Calculations on a neutral molybdenum self-interstitial (Mo_{i}) in MoCoGe4 [Pmc2_1, no. 26] (periodic cell with 24 atoms) with HSEsol yield a near-Fermi-level density of states (DOS, window half-width ≈ 0.4 eV) of 0.266 states/eV per atom. With DFT-r2SCAN, we obtain for Ga substituting for Al in Ti2Cu3Al [P63/mmc] (1 in 6) a near-Fermi-level density of states (DOS, window half-width ≈ 0.4 eV) of 0.627 states/eV per atom, an electron spin polarization in an energy window around E_F of 14.43 %, a total magnetic moment per cell of 18.03 μ_B and a largest on-site spin moment of 1.200 μ_B. With DFT-PBEsol, we obtain for ZnCr2Te4 [Fd-3m, no. 227] a near-Fermi-level density of states (DOS, window half-width ≈ 0.4 eV) of 0.233 states/eV per atom, an electron spin polarization in an energy window around E_F of 51.44 % and a largest on-site spin moment of 3.008 μ_B. With DFT-HSE06, we obtain for zinc incorporated on the gold sublattice (Zn_{Au}) in Ba2Pd4AuGe3 [P-4m2, no. 115] (1/4 substitution) a near-Fermi-level density of states (DOS, window half-width ≈ 0.4 eV) of 0.418 states/eV per atom. With DFT-r2SCAN, we obtain for a neutral magnesium-site vacancy (v_{Mg}) (8-fold site) in Mg3VRh4 [P4/mmm, no. 123] (periodic cell with 32 atoms) a near-Fermi-level density of states (DOS, window half-width ≈ 0.4 eV) of 0.739 states/eV per atom, an electron spin polarization in an energy window around E_F of 23.51 %, a total magnetic moment per cell of 2.166 μ_B and a largest on-site spin moment of 0.614 μ_B. Calculations on Pb substituting for Zr in rock-salt ZrC [Fm-3m] (1 in 16) with optB88-vdW yield a near-Fermi-level density of states (DOS, window half-width ≈ 0.4 eV) of 0.224 states/eV per atom. With DFT-r2SCAN, we obtain for Zr8MoWGe6 [I-42m, no. 121] a near-Fermi-level density of states (DOS, window half-width ≈ 0.4 eV) of 0.543 states/eV per atom, a Voigt–Reuss–Hill shear modulus of 77.55 GPa, a Hill Young's modulus E_H of 198.5 GPa, a formation energy referenced to the I4/mcm phases of Zr4MoGe3 and Zr4WGe3 of 0.019 meV per atom, a Hill-averaged Poisson ratio of 0.280 and a polycrystalline longitudinal sound velocity of 5.589 km s⁻¹. Calculations on cobalt incorporated on the rhodium sublattice (Co_{Rh}) in RhIn2 [P4/mmm, no. 123] (1/8 substitution) with DFT-HSE06 yield a near-Fermi-level density of states (DOS, window half-width ≈ 0.4 eV) of 0.390 states/eV per atom.